Simulation summary

Q: What does transition-state theory on RPBE with PBEsol's prefactor give for a single Ru adatom on Ru(0001) with Ag in a quarter of its top layer (remark: not checked against measurements; the added element's arrangement is assumed)?
A: The hop frequency per pathway in the easiest direction at 25 °C is 3.4e-19 s⁻¹, the hop frequency per pathway in the easiest direction at 100 °C is 6.3e-13 s⁻¹, the hop frequency per pathway in the easiest direction at 250 °C is 8.8e-06 s⁻¹ and the hop frequency per pathway in the easiest direction at 400 °C is 0.081 s⁻¹.